crystal, symmetry, theory, result
C₁₂H₈F₁₂I₂N₂, "P-1, no. 2", r2SCAN+rVV10, hole mass 9° off the a-axis 20 m0; hole effective mass along a direction 22° from [011] 47 m0
As₂Li₃Ra, "C2/m, no. 12", DFT-r2SCAN, b-axis hole effective mass 0.39 m0; effective mass of holes at 5° to the c-axis 0.72 m0; mh* (5° from a*) 8.2 m0